DFT results

Al1 As3 In2 (P6₃mc, hexagonal), neutral In self-interstitial, 36-atom simulation cell, with respect to the elemental phases | HSE06 hybrid DFT (remark: doubtful: it includes the strain energy of another functional's geometry) | defect formation energy 3.16 eV
In4 Ir1 Pd3 (P4/mmm, tetragonal), neutral antisite Pd on the In sublattice (next to 6 In, 4 Ir and 4 Pd), 32-atom simulation cell, with respect to the elemental phases | r²SCAN+SOC (remark: doubtful: it includes the strain energy of another functional's geometry) | defect formation energy 0.54 eV
Sr2Pd4P3Sb (P-4m2), neutral H interstitial, 30-atom cell, from the pure elements | PET-MAD-S 1.6 (machine-learned potential) | defect formation energy 0.33 eV
S4 Se4 Sn3 Ti1 (C2, monoclinic), neutral Cu interstitial, 24-atom simulation cell, with respect to the elemental phases | r²SCAN+D3(BJ) | defect formation energy -0.59 eV